## monoclinic Ga₂O₃, Be–Hf complex (Be_{Ga}–Hf_{Ga}), lowest formation energy configuration for each q
HSE06 hybrid DFT results
remark: not checked against measurements
relaxation volume ΔV_rel of the +1 charge state, Fermi energy at the valence band edge: 1.4 Å3
relaxation volume ΔV_rel of the +1 charge state, Fermi energy at the conduction band edge: 8.8 Å3

## wurtzite GaN (P6₃mc, No. 186), B–Fe complex (B_{Ga}–Fe_{Ga}), charge +1, spin 3, about C1 symmetry, nucleus: Ga with 4 N at 1.93 to 1.94 Å, 4.49 Å from the atom with the most spin
HSE06 hybrid DFT results
remark: a state with opposed spins is lower; not HSE06's ground state; the isotropic part lacks core polarization
isotropic hf interaction constant a of ⁶⁹Ga: -16.5 MHz
anisotropic part (A∥ − a_iso)/2 of the ⁶⁹Ga hyperfine interaction: 0.17 MHz

## α-Ga2O3 (R-3c) with Ti on 1.56% of the Ga sites (6.5×10²⁰ cm⁻³), periodic array of neutral dopants, at the undoped r2SCAN lattice, site symmetry 1, no spin-orbit coupling
TASK on r2SCAN geometries results
remark: not checked against measurements; another form is close in energy, and other methods may prefer it
Ti character at the bottom of the conduction band: 0.2 %
conduction band edge spin splitting (minority minus majority): 0.007 eV

## isolated slab of 6 cation layers cleaved from bulk rutile GeO₂ (P42/mnm) along the (110) plane, 2×1 cell, bare faces, 2 yttrium in place of germanium and 1 oxygen vacancy per 36 Å² cell, dopants in the first cation layer from the surface
r2SCAN+rVV10 results
remark: not checked against measurements
mean change on doping in the bond vectors of cation layer 1, counted from the face near the dopants: 1.14 angstrom
mean change on doping in the bond vectors of cation layer 2, counted from the face near the dopants: 0.18 angstrom
mean change on doping in the bond vectors of cation layer 3, counted from the face near the dopants: 0.04 angstrom
mean change on doping in the bond vectors of cation layer 4, counted from the face near the dopants: 0.01 angstrom
mean change on doping in the bond vectors of cation layer 5, counted from the face near the dopants: 0.01 angstrom
mean change on doping in the bond vectors of cation layer 6, counted from the face near the dopants: 0.00 angstrom

## Cu (Fm3̄m, No. 225), randomly distributed Ir_Cu substitutional defects, defect-to-lattice-site ratio 12.0:100
LDA on PBEsol geometries results
N(EF): 0.42 states/(eV atom)

## amorphous SnO2, reaction Sn-O + NH3 → Sn-NH2 + H-O of one molecule with one Sn-O bond, at one 2.12 Å bond picked as typical, with the attacked Sn bonded to 6 O, and the leaving O to 4 Sn at angles of 95°, 100° and 117° to the bond
r2SCAN on r2SCAN+rVV10 geometries results
remark: the same calculation in r2SCAN+rVV10 missed its lab check on reaction energies; a learned potential made the glass; other bonds change too; the search is unsure in glasses with a metal
net reaction energy E_rxn (reference: molecule in vacuum and empty glass matrix, negative values favorable): 2.38 eV

## amorphous multicomponent oxide with In, Ga and Zn cations in a mole ratio of 2:1:2, Zn atom (bonded to 4 O; 3.11 Å from the defect) at interstitial H (charge -1; as a hydroxyl; nearest metals Zn at 2.4 Å, In at 2.5 Å, Zn at 2.7 Å, In at 2.9 Å and In at 3.0 Å)
r2SCAN meta-GGA results
remark: not checked against measurements; a learned potential made the glass; it may ionize in a larger cell; metals trap two of the electrons, and in HSE06 such forms are almost never as stable as charge +1; without the cell's charged background, about 0.2 eV higher per unit of positive charge; with the core hole its sign may differ
initial-state chemical shift of the Zn 1s binding energy from its mean in the defect-free film: 0.04 eV
initial-state ΔBE(Zn 1s) vs. the same atom without the defect: -0.03 eV

## Ir(EtCp) adsorbed on Ir(100)
RPBE//rev-vdW-DF2 results
remark: the same calculation in rev-vdW-DF2 missed its lab check
formation energy (reference species: Ir(s), CH₄(g), H₂(g)): 6.59 eV

## reaction of Sn(CH₃)₂F₂ with HF to form Sn(CH₃)F₃ and CH₄ in the gas phase
transition-state theory with Eckart tunneling on ωB97M-V//ωB97X-D3(BJ) results
remark: this method missed its lab check on rates
log10 rate constant (cm3 molecule-1 s-1, 100 °C, high-P limit): -26.5
log10 rate constant (cm3 molecule-1 s-1, 200 °C, high-P limit): -23.7
log10 rate constant (cm3 molecule-1 s-1, 300 °C, high-P limit): -21.8
log10 rate constant (cm3 molecule-1 s-1, 400 °C, high-P limit): -20.5

## reaction iPr-amd* → CH3CH(CH3)NC(CH3)NC(CH3)CH3* + H* on Al-terminated NiAl(100), iPr-amd: N,N'-diisopropylacetamidinate
RPBE//rev-vdW-DF2 results
remark: not checked against measurements
reaction energy relative to isolated adsorbed species, without coadsorbate interactions: 0.02 eV

## amorphous In-Ga-Zn oxide (In:Ga:Zn = 3:2:1), Zn atom (neighbours O at 1.97, 2.01, 2.06, 2.10 and 2.16 Å; nearest metal Ga at 3.01 Å), defect-free, quenched sample 6
HSE06 ΔSCF on r2SCAN geometries results
remark: not checked against measurements; a learned potential made the glass
Zn 2p XPS binding energy shift vs. the mean over Zn atoms in the defect-free film: -0.11 eV

## amorphous indium-gallium oxide (1:5 In:Ga), H atom (of a hydroxyl; nearest O at 0.984 and 1.70 Å; its O has Ga at 1.98 Å (which has 5 O), In at 2.11 Å (4 O)) at interstitial H (charge -1; as a hydroxyl; nearest metals Ga at 2.4 Å, In at 2.6 Å, Ga at 2.6 Å, Ga at 2.9 Å and In at 3.2 Å)
r2SCAN meta-GGA results
remark: such values missed their lab check, which had only other elements; a learned potential made the glass; metals trap two of the electrons, and in HSE06 such forms are almost never as stable as charge +1; includes a lasting rearrangement of the glass
nuclear quadrupole coupling constant C_Q of ²H: 0.229 MHz
quadrupolar asymmetry: 0.08

## Ta4N3 (I4/mmm), Ag on Ta's site, vacancy-ordered rock-salt structure, the lowest of the inequivalent sites
r2SCAN meta-GGA results
remark: not checked against measurements; the ideal crystal is unstable in this method
solution energy of Ag relative to bulk Ag and bulk Ta: 2.71 eV

## alpha-quartz SiO2 (P3221), C on Si's site next to F on O's site, net spin 1 μB at charge 0 and 0 μB at charge -1, in a metastable form at charge -1
HSE06 hybrid DFT results
remark: it has rearranged away from the named sites
mass-weighted structural difference ΔQ = (Σ mi ΔR_i²)^½ between charge states 0 and -1: 2.39 amu^½ Å
maximum atomic displacement between charge states 0 and -1: 0.27 angstrom

## a-GeSe, reaction Ge-Ge + H2S → Ge-SH + H-Ge of one molecule with one Ge-Ge bond, one site selected for a low-lying transition state, d(Ge–Ge) = 2.6 Å, attacked Ge with 2 Se and 1 Ge neighbors, leaving Ge with 2 Se and 2 Ge, ∠ at the latter = 103°, 110° and 127° from this bond
PBE0-D3(BJ) on r2SCAN+rVV10 geometries results
remark: a learned potential made the glass
calculated E_LUMO − E_HOMO at Γ for the starting cell without the molecule: 1.92 eV
calculated Eg(Γ) of the cell in the reactant complex: 1.73 eV
calculated electronic gap of the cell at k = 0 in the transition state (TS): 1.87 eV
calculated Γ-point band gap of the product supercell: 1.87 eV

## amorphous In₂O₃, In atom (bonded to 6 O; 2.50 Å from the defect) at interstitial H (charge +1; as a hydroxyl; nearest metals In at 2.4 Å, In at 2.4 Å, In at 2.5 Å, In at 2.7 Å and In at 3.5 Å)
r2SCAN meta-GGA results
remark: such values missed their lab check, which had only other elements; a learned potential made the glass; the structure isn't a minimum in HSE06
QCC C_Q for In-115: 93 MHz
quadrupolar asymmetry: 0.23

## a-ZrSiO₄, reaction Si-O + NH3 → Si-NH2 + H-O of one molecule with one Si-O bond, scission of a representative 1.64 Å bond, with 4 O around the attacked silicon and 2 Si subtending 120° at the leaving oxygen
PBE0-D3(BJ) on r2SCAN+rVV10 geometries results
remark: the same calculation in r2SCAN+rVV10 missed its lab check on reaction energies; a learned potential made the glass; other bonds change too; the search is unsure in glasses with a metal
net reaction energy E_rxn (reference: molecule in vacuum and empty glass matrix, negative values favorable): 0.83 eV

## P63mc ZnO containing 2.6×10²¹ cm⁻³ of Hf_Zn substitutional defects (6.25% of Zn sites), periodically repeated neutral impurity with 3m point symmetry, at the pure host's r2SCAN lattice constants, SOC not included
LAK on r2SCAN geometries results
remark: not checked against measurements; another form is close in energy, and other methods may prefer it
no. of mobile electrons per dopant atom: 2

## TaN (P6̄m2, No. 187), Sn-on-N substitution (Sn_{N}), chemical-potential range limited by precipitation of the pure elements or by vacancies forming spontaneously, without other compounds as competing phases
optB86b-vdW on r2SCAN geometries results
remark: not checked against measurements; may not be converged with the cell's size
defect formation energy of dissolved Sn, Ta-rich chemical potentials, bulk Sn reference: 9.45 eV
defect formation energy of dissolved Sn, N-rich chemical potentials, bulk Sn reference: 12.12 eV

## one vanadium atom on free-standing graphene with a six-atom hole (one ring) whose 6 rim atoms each carry one fluorine atom
rev-vdW-DF2 on r2SCAN+rVV10 geometries results
remark: not checked against measurements; a trap on the path costs more to leave; leaving the opening costs more
out-of-plane migration barrier through the layer from the landing site: 0.37 eV

## BiSbTe3 (P2/m), interstitial Ti, an ordered alloy
DD-RSH-CAM results
remark: an unsure finite-size correction; a lower state may be missing; spin-orbit coupling matters here, and is left out; less sure for a partly filled d or f shell; a charge may not be stable; this method missed its lab check
(2+/3+) thermodynamic transition level above the valence band edge: 0.04 eV
(2+/3+) thermodynamic transition level below the conduction band edge: 0.43 eV

## ordered Hf₀.₅Zr₀.₅O₂ (Pc, No. 7), Ga–vacancy complex (Ga_{Hf}–V_{O}), polar orthorhombic phase, Hf and Zr in alternate (001) planes, charge +2, spin 1/2, on the O site with 2 Hf and 1 Zr at a mean 2.11 Å, about C1 symmetry, nucleus: Hf with 7 O at 2.01 to 2.41 Å, 2.41 Å from the atom with the most spin
PBEsol on HSE06 geometries results
remark: the isotropic part lacks core polarization
¹⁷⁷Hf isotropic hyperfine parameter a_iso: -9.34 MHz
¹⁷⁷Hf anisotropic hyperfine parameter b (A∥ = a + 2b): -0.48 MHz

## gaseous Pt(CO)2(PMe3), name: dicarbonyl(trimethylphosphine)platinum
G0W0@ωB97X-D3(BJ)//ωB97X-D3(BJ) results
remark: not checked against measurements
binding energy of occupied level 13 counted down from the HOMO, degenerate levels counted once: 15.7 eV
binding energy of occupied level 14 counted down from the HOMO, degenerate levels counted once: 16.1 eV
binding energy of occupied level 15 counted down from the HOMO, degenerate levels counted once: 18.3 eV
binding energy of occupied level 16 counted down from the HOMO, degenerate levels counted once: 18.3 eV
binding energy of occupied level 17 counted down from the HOMO, degenerate levels counted once: 18.6 eV
binding energy of occupied level 18 counted down from the HOMO, degenerate levels counted once: 22.9 eV

## free monolayer of h-BN, one impact of a neutral 25 eV H atom, incident along the normal, on a line that passes 0.71 Å from B at the top and 0.73 Å from N at the top, slab at 0 K, depths below the host's highest atom, negative above it
r2SCAN molecular dynamics results
remark: one trajectory, not a mean
depth coordinate of the projectile at time 5.3 fs: 0.37 angstrom
depth coordinate of the projectile at time 6.4 fs: 1.00 angstrom
depth coordinate of the projectile at time 7.4 fs: 1.62 angstrom
depth coordinate of the projectile at time 8.4 fs: 2.25 angstrom
depth coordinate of the projectile at time 9.4 fs: 2.87 angstrom